First-principles data

PbZnO₂ (P4mm) was studied in rev-vdW-DF2, where its density equals 7.724 g/cm³, its mean distance to the nearest neighbour equals 2.118 Å, its lattice constant a equals 4.009 Å, its lattice constant c equals 4.074 Å and its mean distance from the Zn site to its 4 nearest neighbours equals 2.033 Å.
Within rev-vdW-DF2, SnCdMg₂Se₄ (Pmm2) is found to have a density of 4.477 g/cm³, a mean distance to the nearest neighbour of 2.681 Å, a lattice constant a of 7.345 Å, a lattice constant b of 7.359 Å, a lattice constant c of 4.087 Å and a mean distance from the Se site to its 4 nearest neighbours of 2.738 Å.
Within GGA-PBE, CoIrNb₂ (P4/mmm) is found to have a density of 12.03 g/cm³, a mean distance to the nearest neighbour of 2.713 Å, a lattice constant a of 2.838 Å, a lattice constant c of 7.489 Å and a mean distance from the Ir site to its 14 nearest neighbours of 2.952 Å.
TaNaN₂ (R3̄m) was studied in r²SCAN, where its density equals 6.866 g/cm³, its mean distance to the nearest neighbour equals 2.127 Å, its lattice constant a equals 3.160 Å, its lattice constant c equals 19.46 Å and its mean distance from the Na site to its 2 nearest neighbours equals 2.193 Å. In experiments on TaNaN2 (R-3m), a = 3.139, c = 16.925 Å.
Sn₂C (I4₁/amd) was studied in GGA-PBEsol, where its density equals 7.790 g/cm³, its mean distance to the nearest neighbour equals 2.299 Å, its lattice constant a equals 4.990 Å, its lattice constant c equals 8.541 Å and its mean distance from the C site to its 6 nearest neighbours equals 2.433 Å.
Within GGA-PBE, ReHf (P6̄m2) is found to have a density of 16.58 g/cm³, a mean distance to the nearest neighbour of 2.793 Å, a lattice constant a of 3.156 Å, a lattice constant c of 4.234 Å and a mean distance from the Re site to its 12 nearest neighbours of 2.975 Å.
arsenious sulfide (As₂S₃) (C2/m) was studied in PBE+D3(BJ), where its density equals 3.989 g/cm³, its mean distance to the nearest neighbour equals 2.382 Å, its lattice constant a equals 12.86 Å, its lattice constant b equals 3.575 Å, its lattice constant c equals 8.958 Å and its β of the conventional cell equals 95.87 °. Experimentally, As2S3 (phase not stated) has a density of 3.43 g/cm³ (printed as specific gravity).
Within GGA-PBE, PbZrO3 (P4mm) is found to have a density of 7.684 g/cm³, a mean distance to the nearest neighbour of 2.146 Å, a lattice constant a of 4.161 Å, a lattice constant c of 4.324 Å and a shortest distance from Pb to another atom of 2.570 Å. Measurements on PbZrO3 (Pbam) find a density of 8.3 g/cm³.